Calculated properties

| compound | space group | case | method | remark | result |
|---|---|---|---|---|---|
| ZrN | Fm-3m | interstitial W | PBEsol on r2SCAN geometries | not checked against measurements | solution energy of W relative to bulk W 10.77 eV |
| cubic TaC | Fm-3m | Zn_C, rich limits set by the pure elements or spontaneous vacancies, ignoring other compounds | RPBE on r2SCAN geometries | not checked against measurements | dissolution energy of Zn from bulk Zn (Ta-rich) 3.80 eV; dissolution energy of Zn from bulk Zn (C-rich) 4.21 eV |
| interstitial Cu in amorphous InGaZnO4 | - | charge +1, Fermi level at mid-gap, mean over cells' lowest sites | r²SCAN | not checked against measurements; a learned potential made the glass | solution energy relative to bulk Cu -0.53 eV; E_sol (ref. free Cu atom) -4.42 eV |
| low-density non-crystalline SiO2 | - | one H2O molecule, at one cell's lowest site, centred 3.02 Å from the nearest atom of the undisturbed glass, closest contact H to O 2.21 Å | r2SCAN on r2SCAN+rVV10 geometries | not checked against measurements; the glass is a bond-switching model | solution energy (relative to the free gas, negative if bound) -0.34 eV |
| cubic IrAl | Pm-3m | F_i, most stable site, F next to 2 Al and 2 Ir, F taken from HF with release of H2 | r2SCAN+rVV10 on rescaled r2SCAN geometries | not checked against measurements; the real crystal is probably full of vacancies, unlike this ideal one | energy of solution ΔE_sol (ZPE not included) 4.75 eV; E_sol incl. r2SCAN ZPE 4.70 eV |
| cubic Rh | Fm-3m | B_i, most stable site, B next to 6 Rh, B taken from B2H6 with release of H2 | PBEsol on rescaled r2SCAN geometries | the same calculation in r2SCAN missed its lab check on heats of solution | energy of solution ΔE_sol (ZPE not included) -0.07 eV; E_sol incl. r2SCAN ZPE -0.39 eV |
| cubic Cu | Fm-3m | bound vacancy–iodine pair, I next to 12 Cu, including the vacancy's formation, I taken from I2 gas | r²SCAN | not checked against measurements | energy of solution ΔE_sol (ZPE not included) 2.95 eV; solution energy E_sol including zero-point energy 2.97 eV |
| cubic WN | Pm-3m | one F atom captured by the W monovacancy, F next to 3 W, host N displaced off the lattice sites, including the vacancy's formation, F taken from F2 gas, removed W referred to the pure element | r2SCAN+rVV10 on rescaled r2SCAN geometries | not checked against measurements | energy of solution ΔE_sol (ZPE not included) -0.35 eV; E_sol incl. r2SCAN ZPE -0.32 eV |
| Nb2N | P-31m | Al on N's site, the lowest of the inequivalent sites, rich limits set by the pure elements or spontaneous vacancies, ignoring other compounds | r²SCAN | not checked against measurements | dissolution energy of Al from bulk Al (Nb-rich) 3.40 eV; dissolution energy of Al from bulk Al (N-rich) 6.55 eV |
| amorphous Si28B6P4O75 (BPSG, 3 B : 2 P : 14 Si) | - | one Ar atom, at one cell's lowest site, centred 3.09 Å from the nearest atom of the undisturbed glass, closest contact Ar to O 3.17 Å | PBE0-D3(BJ) on r2SCAN+rVV10 geometries | not checked against measurements; the glass is a bond-switching model | solution energy (relative to the free gas, negative if bound) -0.21 eV |
| SiO2 (amorphous, Si:OH = 6:1, model formula Si36O75H6) | - | one Kr atom, at one cell's lowest site, centred 3.26 Å from the nearest atom of the undisturbed glass, closest contact Kr to O 3.29 Å | rev-vdW-DF2 on r2SCAN+rVV10 geometries | not checked against measurements; the glass is a bond-switching model | solution energy (relative to the free gas, negative if bound) -0.27 eV |
| Al3Sc | Pm-3m | Au on Al's site, rich limits set by the pure elements or spontaneous vacancies, ignoring other compounds | optB86b-vdW on r2SCAN geometries | not checked against measurements | dissolution energy of Au from bulk Au (Al-rich) -0.72 eV; dissolution energy of Au from bulk Au (Sc-rich) -1.36 eV |
| Si27C18O45H54 model of organosilicate glass (SiCOH) with a methyl-to-silicon ratio of 2:3 | - | one Ar atom, at one cell's lowest site, centred 2.9 Å from the nearest atom of the undisturbed glass, closest contact Ar to H 3.01 Å | r2SCAN+rVV10 | not checked against measurements; the glass is a bond-switching model | solution energy (relative to the free gas, negative if bound) -0.18 eV; ZPE term in the dissolution energy 0.01 eV |
| cubic TiN | Fm-3m | Fe_Ti | optB86b-vdW on r2SCAN geometries | not checked against measurements | dissolution energy of Fe with elemental bulk Fe and Ti as reference states 3.92 eV |
| orthorhombic TiSi2 | Fddd | Li_Si | r²SCAN | not checked against measurements | dissolution energy of Li with elemental bulk Li and Si as reference states 1.51 eV |
| cubic AuAl2 | Fm-3m | one C atom captured by the Au monovacancy, C next to 6 Al, including the vacancy's formation, C taken from diamond, removed Au referred to the pure element | r2SCAN+rVV10 on rescaled r2SCAN geometries | not checked against measurements | energy of solution ΔE_sol (ZPE not included) 3.54 eV |
| an extra Pt atom in amorphous TaN | - | relaxed from the largest voids, mean over sites | r²SCAN | not checked against measurements; a learned potential made the glass | solution energy relative to bulk Pt 0.58 eV |
| amorphous sp²-bonded BN | - | one NH3 molecule, at one cell's lowest site, centred 2.07 Å from the nearest atom of the undisturbed glass, closest contact N to B 1.62 Å | rev-vdW-DF2 on r2SCAN+rVV10 geometries | not checked against measurements; the glass is a bond-switching model; for the intact gas, which may also react with the glass | solution energy (relative to the free gas, negative if bound) -1.42 eV |
| excess K atom in a SiC:H dielectric with 42% H | - | charge +1, Fermi level at mid-gap, mean over cells' lowest sites | PBEsol on r2SCAN geometries | not checked against measurements; the glass is a bond-switching model; the glass settled further in some cells | solution energy relative to bulk K -0.33 eV; E_sol (ref. free K atom) -1.26 eV |
| TiAl | P4/mmm | B trapped at a vacancy of Ti, B next to 4 Ti and 8 Al, including the vacancy's formation, B taken from B2H6 with release of H2, removed Ti referred to the pure element | r²SCAN | not checked against measurements; run without spin, though r2SCAN would give the crystal moments; it has a very soft mode at the vacancy, so its vibrations are rough | solution energy E_sol including zero-point energy 1.64 eV |
| cubic Mo3Al | Pm-3n | one O atom captured by the Mo monovacancy, O next to 1 Al and 3 Mo, including the vacancy's formation, O taken from O2 gas, removed Mo referred to the pure element | r2SCAN+rVV10 on rescaled r2SCAN geometries | not checked against measurements | energy of solution ΔE_sol (ZPE not included) 1.09 eV; E_sol incl. r2SCAN ZPE 1.11 eV |
| an extra Zn atom in porous organosilicate glass (SiCOH) with two methyl groups to three Si | - | charge 0, mean over cells' lowest sites | r²SCAN | not checked against measurements; the glass is a bond-switching model | solution energy relative to bulk Zn 1.39 eV; E_sol (ref. free Zn atom) -0.09 eV |
| cubic Nb | Im-3m | N_i, most stable site, N next to 6 Nb, N taken from NH3 with release of H2 | r²SCAN | this method missed its lab check on heats of solution | energy of solution ΔE_sol (ZPE not included) -1.86 eV; solution energy E_sol including zero-point energy -2.28 eV |
| tetragonal TiAl3 | I4/mmm | one Cl atom captured by the Ti monovacancy, Cl next to 3 Ti and 9 Al, one Al atom moved from its own site to a site of Ti, including the vacancy's formation, Cl taken from HCl with release of H2, removed Ti referred to the pure element | PBEsol on rescaled r2SCAN geometries | not checked against measurements | energy of solution ΔE_sol (ZPE not included) 3.51 eV; E_sol incl. r2SCAN ZPE 3.50 eV |
| trigonal Ta2N | P-31m | Ni_N, the lowest of the inequivalent sites | r²SCAN | not checked against measurements | defect formation energy of dissolved Ni, chemical potentials set by bulk Ni and N2 5.49 eV |
| hydrogenated amorphous silicon carbonitride (SiCN:H) with 21% H (modelled as Si46N32C26H28) | - | one HF molecule, at one cell's lowest site, centred 2.26 Å from the nearest atom of the undisturbed glass, closest contact H to N 1.64 Å | r2SCAN on r2SCAN+rVV10 geometries | not checked against measurements; the glass is a bond-switching model; for the intact gas, which may also react with the glass | solution energy (relative to the free gas, negative if bound) -0.55 eV |
| extra Li atom in amorphous SiOₓ with x = 1.75 | - | charge +1, Fermi level at mid-gap, mean over cells' lowest sites | r²SCAN | not checked against measurements; the glass is a bond-switching model | solution energy relative to bulk Li -1.03 eV; E_sol (ref. free Li atom) -2.61 eV |
| CoSi₂ (cobalt disilicide) | Fm-3m, No. 225 | Na dopant on a Co site, rich conditions defined by equilibrium with the elemental solids or by vacancy formation energies falling to zero, other intermetallic or compound phases disregarded | r²SCAN | not checked against measurements | dissolution energy of Na from bulk Na (Co-rich) 4.74 eV; dissolution energy of Na from bulk Na (Si-rich) 3.51 eV |
| hydrogenated amorphous silicon carbonitride (SiCN:H) with 39% H (modelled as Si36N22C28H54) | - | one Cl2 molecule, at one cell's lowest site, centred 2.69 Å from the nearest atom of the undisturbed glass, closest contact Cl to H 2.37 Å | r2SCAN+rVV10 | not checked against measurements; the glass is a bond-switching model; for the intact gas, which may also react with the glass | solution energy (relative to the free gas, negative if bound) -0.38 eV; ZPE term in the dissolution energy 0.02 eV |
| cubic PtAl2 | Fm-3m | one O atom captured by the Al monovacancy, O next to 3 Al, one Pt atom moved from its own site to a site of Al, including the vacancy's formation, O taken from O2 gas, removed Al referred to the pure element | r²SCAN | not checked against measurements | energy of solution ΔE_sol (ZPE not included) -0.21 eV; solution energy E_sol including zero-point energy -0.19 eV |
| added Ga atom in organosilicate glass (SiCOH), methyl-to-silicon ratio 2:3 | - | charge +1, Fermi level at mid-gap, mean over cells' lowest sites | PBEsol on r2SCAN geometries | not checked against measurements; the glass is a bond-switching model | solution energy relative to bulk Ga 1.35 eV; E_sol (ref. free Ga atom) -1.72 eV |
| interstitial In in amorphous W2N | - | relaxed from the largest voids, mean over sites | RPBE on r2SCAN geometries | not checked against measurements; a learned potential made the glass; the glass settled further at some sites | solution energy relative to bulk In 1.39 eV |